First-principles data

Q: What does DFT-PBEsol give for CoMo2B2 (space group Immm, No. 71) (remark: not checked against measurements)?
A: The SF, summed over both spins is 28.9 Å⁻², the vF (Fermi-surface average) is 3.77 ×10⁵ m/s and the density of states at the Fermi level is 0.532 states/(eV atom).

Task: estimate the DFT-PBEsol result for Ca and Ti co-doped wurtzite Al0.67Sc0.33N (2.08% and 2.08% of cation sites, respectively) (fully relaxed, single Al30Sc16TiCaN48 SQS).
Answer: κ⊥ (static, perpendicular to c, fixed strain) 10.27 and static dielectric tensor component ε33 at fixed strain 14.52

Q: What does r2SCAN+rVV10 give for a single F atom adsorbed on a free-standing β-arsenene monolayer (remark: such values missed their lab check)?
A: The acceptor level (1−/0) above Ev is 1.12 eV, the acceptor level (1−/0) below Ec is 0.80 eV and the (0/-1) transition level referenced to vacuum is -4.55 eV.

Q: What does TASK on r2SCAN geometries give for the P-4m2 phase of Si3Ge with bismuth substituted for 0.694% of its silicon atoms (2.5×10²⁰ dopants per cm³) (ordered alloy, periodic array of neutral dopants, site beside 2 Si and 2 Ge, at the undoped r2SCAN lattice, site symmetry mm2, no spin-orbit coupling) (remark: the same calculation in HSE06 missed its lab check; another form is close in energy, and other methods may prefer it)?
A: The calculated bandgap shift upon doping, measured between the host-like band edges is -0.018 eV.

Q: What does DFT-HSE06 give for a •Si≡O_3 centre near the Si(001)/SiO2 interface (model 4) (d_int = 3.3 Å (in a-SiO2, from interface #1)) (remark: one site in one model; its depth differs with its charge)?
A: The total spin magnetization in charge state +1 is 0.00 Bohr magnetons, the minimum bond length at the Si atom (Si–O bond), charge state +1 is 1.579 Å and the IAO atomic charge of Si for the defect in charge state +1 is 1.85 e.

Task: estimate the DFT-HSE06 result for O vacancy with added Se near the amorphous SiO2/amorphous InGaZnO4 interface (model 2) (d_int = 0.5 Å (in a-InGaZnO4, from interface #1)) (remark: one site in one model).
Answer: total spin magnetization in charge state +1 1 Bohr magnetons, minimum bond length at the Se atom (Se–Si bond), charge state +1 2.358 Å, IAO atomic charge of Se for the defect in charge state +1 -0.18 e and maximum on-site spin moment from Hirshfeld partitioning, on Se, charge state +1 0.72 Bohr magnetons

Task: estimate the DFT-HSE06 result for Y on Al's site next to a vacancy of Al in wurtzite AlN (space group P63mc) (net spin 2 μB at charge +1 and 3 μB at charge 0, in a metastable form at charge 0) (remark: the same atoms are lower as another defect; a lower electronic state was found; such values missed their lab check).
Answer: luminescence band width at 0 K for capture of an electron by the defect with charge +1 0.55 eV and photoluminescence linewidth at 0 K for recombination of a valence-band hole with the defect in charge state 0 0.60 eV

Q: What does RPBE on rescaled rev-vdW-DF2 geometries give for a single C_Si defect 0.4 Å beneath the Si-terminated ZrSi2(021) surface (axes c < a < b, C relaxes off the site) (remark: the same calculation in rev-vdW-DF2 missed its lab check on pure metals; metastable, as the impurity lies lower away from the site)?
A: The C-on-Si formation energy E_form (chemical potentials: gas-phase CH4 − 2 H2 for C, elemental solid for Si) is 3.45 eV and the impurity segregation energy, E(this site) − E(same site type 5.3 Å deep) is -1.18 eV.

Q: What does DFT-r2SCAN give for a Zn atom (bonded to 4 O; 3.07 Å from the defect) at an O vacancy holding one H (charge -1; as H on metal; the missing O was bonded to 2 In, 1 Ga and 1 Zn; nearest metals Zn at 1.6 Å, Ga at 2.2 Å, In at 2.4 Å, Ga at 3.1 Å and In at 3.3 Å) in amorphous InGaZnO4 (remark: not checked against measurements; a learned potential made the glass; metals trap two of the electrons, and in HSE06 such forms are almost never as stable as charge +1; without the cell's charged background, about 0.2 eV higher per unit of positive charge; with the core hole its sign may differ)?
A: The initial-state contribution to the Zn 1s binding energy shift from the average over Zn atoms in the defect-free film is -0.10 eV and the initial-state Zn 1s core-level binding energy shift relative to the same atom in the defect-free structure is -0.02 eV.

Task: estimate the HSE06-D3(BJ)//r2SCAN+rVV10 result for the reaction SiH4(g) → SiH3* + H* (dissociative adsorption; SiH3 goes to the As atom and H to the Si atom) at the two atoms of one dimer (bare Si and bare As) on clean silicon (001) surface with a 2×1 reconstruction (2.36 nm² surface cell) (remark: not checked against measurements; its electronic state is in doubt).
Answer: ΔE_ads before reaction (negative if bound) -0.07 eV and reaction energy from separated reactants to product -1.38 eV

Task: estimate the RPBE//PBE0-D3(BJ) result for the gas-phase reaction Si(CH3)3(N(C(CH3)(NCH3))(CH3)) → Si(CH3)3(N(C(CH3)(N))(CH3)) + CH3.
Answer: reaction enthalpy at 298 K 279.5 kJ/mol

Task: estimate the HSE06 ΔSCF on r2SCAN geometries result for a B substitutional on Ge in zinc-blende Si0.5Ge0.5 (an ordered alloy, charge -1, atom: Ge with 4 Si at 2.40 to 2.44 Å, 3.8 Å from the defect) (remark: such values missed their lab check; one k-point can split like atoms by about 0.3 eV).
Answer: change in germanium 2p binding energy from its perfect-crystal value -0.30 eV

Task: estimate the r2SCAN+rVV10 with PBEsol's Born charges and ε∞ result for Ruddlesden-Popper Sr3Ti2O7 ((001) film clamped to the lattice of SrVO3, space group Ccce, the ideal Ruddlesden-Popper cell's axes a ≤ b, single domain at 0 K and fixed strain) (remark: this method missed its lab check).
Answer: average static dielectric constant 53.7, out-of-plane static dielectric constant 34.1, εa(0) 63.6, static relative permittivity along the b axis 63.6 and static permittivity εc 34.1

Q: What does r2SCAN-D4/SMD//B3LYP-D4 give for Si-N bond scission by aqueous H3PO4 in Si(OH)3-NHSiH3 (a model cluster for Si3N4) (microsolvated by 3 extra waters, 1 mol/L etchant, associative route) (remark: this method missed its lab check)?
A: The ΔG(separated reactants → reactant complex) at 25 °C is 16.0 kJ/mol, the Gibbs free energy of the first transition state (Si-O bond formation) relative to the separated reactants at 25 °C is 34.1 kJ/mol, the free energy of the adduct intermediate relative to the isolated reactants at 25 °C is -2.5 kJ/mol, the Gibbs free energy change ΔG on going from the separated reactants to the second TS (Si–N scission) at 25 °C is 12.7 kJ/mol and the relative free energy of the product complex (PC) at 25 °C, with the sum of the isolated reactants set to zero is -45.9 kJ/mol.

Q: What does spin-polarized r2SCAN+rVV10 on geometries relaxed without spin give for a shorted FeCAP made of (001)-oriented Pca21 HfO2 and (111)-oriented, nitrogen-terminated VN electrodes (8 cation layers thick, VN (NaCl structure) strained to the film's in-plane lattice, single-domain state, abrupt interfaces, polarization zero at cubic fluorite) (remark: the same calculation in HSE06 missed its lab check; an electrode reconstructed)?
A: The electron barrier height for polarization directed away from the interface is 2.61 eV, the conduction-band offset from the electrode Fermi level (P toward the interface) is 4.20 eV, the hole barrier Φh at the interface with negative bound polarization charge is 2.46 eV and the Φp (P pointing toward the interface) is 0.87 eV.

Task: estimate the transition-state theory on optB88-vdW//r2SCAN+rVV10 result for the reaction O-H* + Ru(PhEt)(Et-chd) → O-Ru(PhEt)(Et-chd·H)* (Ru(PhEt)(Et-chd) = (1-ethyl-1,4-cyclohexadiene)(ethylbenzene)ruthenium) at a full inhibitor layer of (dimethylamino)trimethylsilane (bound by SiMe3(NMe2) + H* → SiC3H9* + C2H7N; 2.8 per nm²) on amorphous SiO2 with 4.1 OH/nm² (1.45 nm² supercell, gas pressure 10 Pa) (remark: not checked against measurements; a higher saddle may lie on the way; a spectator ligand has slipped on or left its metal; an unconfirmed saddle; crowded by its periodic images; one patch of a glass that a learned potential made; the slab has a lower form; with estimated vibrations).
Answer: Ea(from adsorbed state, 250 °C) in the Arrhenius rate law 3.71 eV, log10 k_fwd (k_fwd in s⁻¹, adsorbed reactant) at 250 °C -22.8 and log10 of the forward turnover frequency in s⁻¹ at 250 °C, neglecting the reverse reaction -30.1

Task: estimate the optB88-vdW//rev-vdW-DF2 result for dissociation of adsorbed CH3NH2 into CH3NH* and H* on Si-terminated TaSi2(10-12) (remark: not checked against measurements).
Answer: ΔE_rxn (species adsorbed separately) -0.73 eV

Task: estimate the rev-vdW-DF2 result for H* on Rh(111) with 5.1 pre-adsorbed H* per nm² (surface cell area 1.57 nm²) (remark: this method missed its lab check on clean surfaces).
Answer: reaction energy of formation from gaseous H2 -0.50 eV

Task: estimate the DFT-r2SCAN result for Hf0.5Zr0.5O2 with the monoclinic P21/c structure and dual cation substitution by Sc (6.25%) and Ta (6.25%) (fully relaxed, single Hf14Zr14Sc2Ta2O64 SQS) (remark: not checked against measurements).
Answer: tr(ε∞)/3 4.75

Task: estimate the optB88-vdW//r2SCAN+rVV10 result for the reaction Hf(NMe2)4 → C8H23HfN4* + H* (by C-H scission; Hf(NMe2)4 = tetrakis(dimethylamido)hafnium) at a full inhibitor layer of CF3COOH (bound by CF3COOH → C2O2F3* + ½ H2; 6.3 per nm²), less one molecule per cell, on bare ruthenium(0001) (1.57 nm² supercell) (remark: not checked against measurements; the adsorbed precursor is ionized, so this holds only at about one per cell).
Answer: activation energy Ea referenced to the adsorbed state 1.25 eV

Task: estimate the PBE0-D3(BJ)//ωB97X-D3(BJ) result for free-electron attachment to vapor-phase CH2FCHF2 releasing one fluorine atom and leaving CHF2CH2⁻ as a loosely bound adduct of its fragments (parent molecule: 1,1,2-trifluoroethane) (remark: not checked against measurements).
Answer: thermochemical reaction threshold ΔE(0 K) 2.92 eV

Task: estimate the r2SCAN + transition-state theory with r2SCAN vibrations result for a native Al interstitial in Al3Ni5 (space group Cmmm, No. 65) (in the setting with a < b) (remark: this method missed its lab check on diffusion in compounds; its lowest form is Al on Ni's site plus Ni interstitial; a lower path may exist).
Answer: base-10 logarithm of the a-axis defect diffusivity in cm²/s at 300 °C -10.4

Q: What does HSE06 + Boltzmann transport with a constant mean free path give for SnRhHf (space group P-62m, No. 189) (structure optimized with r2SCAN) (remark: the same calculation in r2SCAN missed its lab check; so anisotropic that a polycrystal's value can lie far from the mean; numerically unsure, as it hardly conducts in one direction)?
A: The effective carrier density derived from the magnitude of the averaged Hall coefficient at 295 K is 0.160 ×10²² cm⁻³.

Task: estimate the RPBE//rev-vdW-DF2 result for the reaction Ni(CH2CCH2)* → Ni* + CH2CCH2* on Ni-terminated δ-Ni2Si(100) (axes b < a < c).
Answer: activation energy from the adsorbed reactant 0.39 eV